Computed values

- AgNO3 (space group R3c): LDA theoretical minimum vertical band gap 1.609 eV
- GeS, sheet, +3% biaxial strain in its plane: HSE06@PBE theoretical minimum vertical band gap 2.807 eV
- 2H-AlCuO2, +2% isotropic strain within the (0001) plane: HSE06 theoretical minimum vertical band gap 4.018 eV
- defect chalcopyrite Al2HgS4, 2 GPa: PBE0 theoretical minimum vertical band gap 4.096 eV
- HfO6Pb2Sn (space group P4/mmm): HSE06 theoretical minimum vertical band gap 3.642 eV
- NaLiAl2O4 (space group C2/m), +1.2% shear strain between [001] and [010]: HSE06@PBE theoretical minimum vertical band gap 7.439 eV
- CdS (space group P63mc), +1.2% shear strain between [11-20] and [1-100]: LDA theoretical minimum vertical band gap 0.704 eV [experiment: unstrained CdS (sphalerite, F-43m): band gap 2.42 eV (298 K)]
- O2Zr (space group P42/nmc): GW (G0W0 from PBE) theoretical minimum vertical band gap 5.645 eV [experiment: O2Zr (tetragonal, P42/nmc): smallest direct gap 5.87 eV (film, nanostructure, 5 nm layers in Al2O3 nanolaminate, Al2O3 absorption subtracted, optical transmission and reflection)]
- BrCl5RbTl5 (space group Pmmm), -2.4% isotropic strain within the (001) plane: PBE theoretical minimum vertical band gap 2.526 eV
- GeHf3O8 (space group C2), +3.38% shear deformation between [001] and [010]: LDA theoretical minimum vertical band gap 4.453 eV
- GeSi (space group R3m), +1% biaxial strain in (0001), no Poisson relaxation: GFN1-xTB (tight binding) theoretical minimum vertical band gap 0.310 eV
- F4Ge (space group I4/mmm), 2 GPa: HSE06@PBE theoretical minimum vertical band gap 6.420 eV